Crystal	Space group	System	Functional	Remark	Result
interstitial O near the interface of HfO2 on Si(001)	-	0.6 Å into the Si from interface 2, the lower (001) face of Si against HfO2, bonded to 2 Si at charge +2, bonded to 2 Si at charge 0	TASK	one site in one model; a metastable level in HSE06; the same calculation in HSE06 missed its lab check	transition level above valence band of Si (+2/+1) 0.97 eV
a-In–Ga–Zn–O with cation ratio In:Ga:Zn = 1:2:1	-	O atom (bonded to 2 In, 1 Ga and 1 Zn at 1.95 to 2.31 Å), defect-free, quenched sample 5	r2SCAN with semicore states	such values missed their lab check; a learned potential made the glass	quadrupole coupling C_Q of ¹⁷O 2.15 MHz
O vacancy with 2 N in place of 2 O beside it near the interface of orthorhombic Hf0.5Zr0.5O2(100) on amorphous SiO2	-	0.7 Å into the orthorhombic Hf0.5Zr0.5O2 from interface 1	HISS	one site in one model; involves a charge at which two N have bonded as N2 or its anion; the defect moves or rebonds away from this site; includes a wider rearrangement of the stack; the same calculation in HSE06 missed its lab check	transition level above valence band of orthorhombic Hf0.5Zr0.5O2 (+4/+3) 2.96 eV; transition level above valence band of orthorhombic Hf0.5Zr0.5O2 (+3/0) 3.99 eV
monoclinic hafnium oxide	P2₁/c	pair made of a C atom occupying an O lattice site and an Y atom occupying a Hf lattice site, in its lowest form at each charge	DD-r2SCAN	not checked against measurements	relaxation volume (charge +2, Fermi level at the valence band top) 2.9 Å³; relaxation volume (charge +2, Fermi level at the conduction band bottom) 5.4 Å³
C diffusion along the coincidence interface of Mo(110) with N-terminated wurtzite AlN(000-1)	-	matched at 6:5 surface cells, rotated by 19.5°, AlN strained by 1.4% and -0.6%	r2SCAN meta-GGA	this method missed its lab check; an idealized interface; some host atoms leave their sites in the lowest form	energy of the interstitial C above the most stable state of C there 0.00 eV
amorphous In-Zn mixed oxide with a molar In-to-Zn ratio of 1:1	-	Zn atom (bonded to 4 O; to 5 O without the defect; 2.15 Å from the defect) at an O vacancy with one H 2.3 Å away (charge -1; as H on metal; the missing O was bonded to 1 In and 3 Zn; the metals nearest to the vacant site are In at 1.9 Å, Zn at 2.0 Å, Zn at 2.2 Å, Zn at 2.2 Å and In at 3.0 Å)	HSE06 on r2SCAN geometries	such values missed their lab check; a learned potential made the glass; it may ionize in a larger cell; metals trap two of the electrons, and in HSE06 such forms are almost never as stable as charge +1; the sign means little, as η is near 1	quadrupole coupling C_Q of ⁶⁷Zn -27.2 MHz
reaction Sc(N(CH3)2)3* → Sc(N(CH3)2)2* + N(CH3)2* on Sc/Si-terminated ScSi(010) (axes c < a < b)	-	-	optB88-vdW//rev-vdW-DF2	the same calculation in rev-vdW-DF2 missed its lab check	activation barrier from the adsorbed reactant 0.96 eV; energy of the transition state relative to the gas-phase reactant -3.07 eV
beta-silicon nitride	-	Fe at an interstitial site, charge +1, 3 unpaired electrons	HSE06 (partly with r2SCAN force constants) + T-matrix	not checked against measurements; the defect's scattering is probably a little low; a charged defect's resonance can depend on the cell's size; leaves out scattering by the defect's spin or reorientation; this method makes the pure crystal's conductivity far too high	lowest resonant phonon-scattering frequency (sharp or broad, from the scattering phase shifts) 3.8 THz